Q: What does PBEsol ΔSCF on r²SCAN+rVV10 geometries give for a surface O atom (bonded to Si, and to Hf of the adsorbate; 0.3 Å below the adsorbate-free surface's top heavy atom) beside the adsorbed product of the step O-H* + Hf(MeCp)2Me(OMe) → O-Hf(MeCp)Me(OMe)* + MeCpH on silanol-terminated SiO<sub>2</sub> (α-cristobalite, (101) face) with 4.9 single ≡Si–OH sites per nm² (surface coverage 0.61 nm⁻²) (remark: its lab check passed, but had no case like this; the product may have lower forms)?
A: The O 1s core-electron binding energy (CEBE) from the adsorbate-free substrate's vacuum level on a scale anchored to one measured line is 536.69 eV and the O 1s BE shift from the substrate signal is -1.25 eV.

Task: estimate the HSE06 ΔSCF on r²SCAN+rVV10 geometries result for a surface O atom (bonded to 4 Hf; 2.9 Å below the surface's top heavy atom; one of 8 alike) of aminated monoclinic HfO<sub>2</sub>(001) slab with 3.8 NH<sub>2</sub> and 3.8 OH per nm², both in bridge sites (remark: its lab check passed, but had no case like this; the surface is metastable, as it has a lower form).
Answer: O 1s core-electron binding energy (CEBE) relative to vacuum after calibration to a single measured line 535.07 eV and O 1s BE shift from the substrate signal 0.37 eV